| formula | system | functional | remark | local magnetic moment on the Cr atom from Hirshfeld partitioning [μ_B] | total magnetisation [μ_B] |
|---|---|---|---|---|---|
| isolated Cr atom on defective free-standing ML 1T-HfSe$_2$ (one V_Se, upper Se sublayer) | adsorbed state for incidence from below | r²SCAN+rVV10 | the spin state depends on the k-mesh | 3.91 | 2 |